## silver iodide AgI₃ (No. 71)
HSE06 hybrid DFT results
calculated band gap: 0.30 eV

## BaPbTi2O6 (I4mm), no spin
r2SCAN meta-GGA results
calculated band gap: 2.35 eV

## Cu₂UO₂Cl₄ (No. 87)
HSE06 hybrid DFT results
calculated band gap: 2.45 eV

## cesium barium rhodium hydride CsBaRhH₆ (No. 216)
HSE06 hybrid DFT results
calculated band gap: 4.02 eV

## Pb3(CN2)S2 (Cmc21)
HSE06 hybrid DFT results
calculated band gap: 2.15 eV

## HgAl2O4 (Fd-3m)
G0W0 with spin-orbit coupling results
calculated band gap: 3.58 eV

## thorium aluminum silicide ThAlSi (No. 187)
DFT (PBEsol) results
calculated band gap: 0.00 eV

## potassium sodium beryllium antimonide KNaBe₂Sb₂ (No. 187)
evGW0 results
calculated band gap: 1.54 eV

## Rb₂TeI₂Cl₄ (No. 2)
HSE06 hybrid DFT results
calculated band gap: 2.48 eV

## sodium lithium sulfide NaLi₃S₂ (No. 31)
r2SCAN+rVV10 results
calculated band gap: 4.43 eV

## Pb3TeSe2 (P-3m1)
HSE06 hybrid DFT results
calculated band gap: 0.87 eV

## NO₂Cl (No. 59)
optB86b-vdW results
calculated band gap: 2.79 eV

## KIO3 (Pna21)
r2SCAN meta-GGA results
calculated band gap: 3.17 eV
expt.: KIO3 (P1): optical gap 4.02 eV (single crystal, 298 K, optical absorption edge)

## HBO₂ (No. 146)
DD-RSH-CAM results
calculated band gap: 11.12 eV

## actinium carbide AcC₆ (No. 191)
r2SCAN meta-GGA results
calculated band gap: 0.00 eV

## AgGaTeSe (No. 24)
HSE06 hybrid DFT results
calculated band gap: 1.32 eV

## calcium gallium aluminum oxide Ca₄Ga₃Al₃O₁₃ (No. 218)
r2SCAN meta-GGA results
calculated band gap: 4.10 eV

## calcium aluminum oxide Ca₂Al₂O₅ (No. 46)
GW (G0W0 from r2SCAN) results
calculated band gap: 6.40 eV

## Zn₄N₂Te (No. 146)
r2SCAN meta-GGA results
calculated band gap: 1.56 eV

## MgHgPO₄ (No. 15)
r2SCAN+rVV10 results
calculated band gap: 3.22 eV

## NaHTeO₃ (No. 2)
HSE06 hybrid DFT results
calculated band gap: 4.38 eV

## potassium thallium fluoride K₃TlF₄ (No. 139)
DD-r2SCANH with spin-orbit coupling results
calculated band gap: 6.90 eV

## silver mercury gallium oxide Ag₃Hg₂GaO₂ (No. 164)
r2SCAN meta-GGA results
calculated band gap: 0.00 eV

## SbSeBr (Pnma)
HSE06+D3 results
calculated band gap: 1.81 eV
expt.: band gap 1.84 eV (SbSI type)